Calculated properties

Task: estimate the r2SCAN result for Ta2NbPt (P42/mmc).
Answer: 450 nm reflectance 68 %, 550 nm reflectance 63 %, 633 nm reflectance 62 % and 650 nm reflectance 62 %

Q: What does r2SCAN give for hexagonal Rh-Sn compound RhSn (P6₃/mmc, No. 194)?
A: The interband ε2 at 0.5 eV is 6.5, the interband ε2 at 0.75 eV is 7.0, the interband ε2 at 1 eV is 17, the interband ε2 at 1.25 eV is 34, the interband ε2 at 1.5 eV is 25 and the interband ε2 at 2 eV is 12.

Q: What does r²SCAN+rVV10 give for monoclinic RbK₃Ag₂As₂ (rubidium potassium silver arsenide) (Pm, No. 6)?
A: The shortest Ag–As bond length is 2.54 Å, the shortest K–As bond length is 3.38 Å, the shortest K–K bond length is 3.43 Å and the shortest Rb–K bond length is 3.44 Å.

Task: estimate the r2SCAN result for monoclinic ordered Li₃Mg₁.₅Zn₀.₅ (P2₁/m, No. 11).
Answer: average volume of lithium atoms by Bader partitioning 4.1 Å^3, average volume of magnesium atoms by Bader partitioning 39.0 Å^3 and average volume of zinc atoms by Bader partitioning 46.3 Å^3

Task: estimate the r²SCAN+rVV10 result for orthorhombic BaCuScTe₂Se (Cmcm, No. 63).
Answer: 44 component of the elastic stiffness tensor in Voigt notation 31.3 GPa, 55 component of the elastic stiffness tensor in Voigt notation 27.8 GPa and 66 component of the elastic stiffness tensor in Voigt notation 37.8 GPa

Task: estimate the r²SCAN+rVV10 result for orthorhombic Y₄BiSe₃ (yttrium bismuth selenide) (Cmmm, No. 65).
Answer: 450 nm reflectance 27 %, 550 nm reflectance 24 %, 633 nm reflectance 31 % and 650 nm reflectance 32 %

Q: What does r²SCAN shifted to the HSE06 gap give for orthorhombic Sr₃RuN₃ (strontium ruthenium nitride) (Cmcm, No. 63)?
A: The long-wavelength limit of the optical refractive index n∞ is 2.94, the optical dielectric constant is 8.67, the n(589 nm) is 2.22, the Δn (long-wavelength limit) is 0.453, the birefringence at 589 nm is 0.147 and the direct optical absorption onset E_onset at 1 μm⁻¹ is 1.04 eV.

Q: What does r²SCAN shifted to the HSE06 gap give for tetragonal Ra₃Sc₂O₅F₂ (I4/mmm, No. 139)?
A: The direct optical absorption onset E_onset at 1 μm⁻¹ is 5.16 eV, the calculated optical absorption onset relative to Eg is 0.32 eV, the direct optical absorption onset E_onset at 10 μm⁻¹ is 5.78 eV, the optical absorption coefficient for vertical transitions at a wavelength of 589 nm is 0.00 per μm and the ideal solar conversion efficiency of a 0.5 micron thick PV cell without phonon-assisted absorption is 0.0 %.

Task: estimate the r2SCAN result for orthorhombic Cu₃SiS₄ (Pmn2₁, No. 31).
Answer: formation enthalpy -0.53 eV atom⁻¹

Q: What does r2SCAN give for trigonal RaNiIO₆ (P312, No. 149)?
A: The μ_0M_s is 0.085 T.

Q: What does r²SCAN+rVV10 give for Tl2Sm2NpS6 (C2/m) (remark: 4f levels left out)?
A: The ΔE_hull is 44 meV atom⁻¹, the calculated density is 5.98 g/cm³, the net magnetic moment excluding 4f moments is 0.00 μB per formula unit and the heat of formation with spin-orbit effects included is -1.689 eV atom⁻¹.

Task: estimate the r2SCAN result for tetragonal Sc-Mg-Ag compound Sc₂MgAg₃ (P4/mmm, No. 123).
Answer: average interband ε₂ between 800 and 2500 nm 25